Task: estimate the r²SCAN result for Li₂PdP₂O₇ (Imma, No. 74).
Answer: max. phonon frequency 1237 cm^-1, maximum longitudinal phonon frequency at the Gamma point 1236 cm^-1, arithmetic mean of the phonon frequencies 496 cm^-1, Debye characteristic temperature from the first moment of the phonon spectrum 951 K, largest phonon band gap 140 cm^-1 and zero-point vibrational energy (ZPVE) 92.2 meV atom⁻¹

Q: What does r²SCAN give for Ba5Bi2O10 (Cc)?
A: The max. phonon frequency is 630 cm^-1, the maximum longitudinal phonon frequency at the Gamma point is 630 cm^-1, the arithmetic mean of the phonon frequencies is 243 cm^-1, the Debye characteristic temperature from the first moment of the phonon spectrum is 466 K, the largest phonon band gap is 14 cm^-1 and the zero-point vibrational energy (ZPVE) is 45.2 meV atom⁻¹.

Task: estimate the r²SCAN result for winstanleyite (TiTe₃O₈).
Answer: max. phonon frequency 863 cm^-1, arithmetic mean of the phonon frequencies 347 cm^-1, Debye characteristic temperature from the first moment of the phonon spectrum 666 K, largest phonon band gap 46 cm^-1, zero-point vibrational energy (ZPVE) 64.6 meV atom⁻¹ and constant-volume specific heat capacity at 298 K 0.413 kJ/(kg K)

Q: What does r2SCAN+rVV10 give for vacancy-ordered double perovskite Cs₂TeBr₆ (Fm3̄m, No. 225)?
A: The max. phonon frequency is 220 cm^-1, the maximum longitudinal phonon frequency at the Gamma point is 220 cm^-1, the arithmetic mean of the phonon frequencies is 85 cm^-1, the Debye characteristic temperature from the first moment of the phonon spectrum is 164 K, the largest phonon band gap is 56 cm^-1 and the zero-point vibrational energy (ZPVE) is 15.9 meV atom⁻¹.

Q: What does r2SCAN+U give for CrNbF₆ (P1̄, No. 2)?
A: The max. phonon frequency is 678 cm^-1, the maximum longitudinal phonon frequency at the Gamma point is 678 cm^-1, the arithmetic mean of the phonon frequencies is 272 cm^-1, the Debye characteristic temperature from the first moment of the phonon spectrum is 521 K, the largest phonon band gap is 41 cm^-1 and the zero-point vibrational energy (ZPVE) is 50.5 meV atom⁻¹.

Q: What does r²SCAN give for SrCa₃IrO₆ (C2, No. 5) (remark: may be too low, without LO-TO splitting)?
A: The max. phonon frequency is 637 cm^-1.

Q: What does r2SCAN+rVV10 give for CsSmZnTe3 (Cmcm)?
A: The max. phonon frequency is 194 cm^-1, the maximum longitudinal phonon frequency at the Gamma point is 194 cm^-1, the arithmetic mean of the phonon frequencies is 95 cm^-1, the Debye characteristic temperature from the first moment of the phonon spectrum is 181 K, the largest phonon band gap is 0 cm^-1 and the zero-point vibrational energy (ZPVE) is 17.6 meV atom⁻¹.

Q: What does r²SCAN give for double perovskite La₂ZnTiO₆?
A: The max. phonon frequency is 700 cm^-1, the arithmetic mean of the phonon frequencies is 304 cm^-1, the Debye characteristic temperature from the first moment of the phonon spectrum is 582 K, the largest phonon band gap is 54 cm^-1, the zero-point vibrational energy (ZPVE) is 56.5 meV atom⁻¹ and the constant-volume specific heat capacity at 298 K is 0.418 kJ/(kg K).